Calculated properties

## decomposition of adsorbed Ru(C₂H₅)(CO) to adsorbed Ru(C₂H₅) and adsorbed CO on the Ru(0001) surface
r²SCAN+rVV10//rev-vdW-DF2 results
remark: the same calculation in rev-vdW-DF2 missed its lab check
Ea from the adsorbed reactant: 0.32 eV

## decomposition of adsorbed CH₂NH to adsorbed CH₂ and adsorbed NH on the Mo(110) surface
r²SCAN+rVV10//rev-vdW-DF2 results
remark: the same calculation in rev-vdW-DF2 missed its lab check
Ea from the adsorbed reactant: 0.76 eV
transition-state energy relative to the gas-phase reactant: -2.16 eV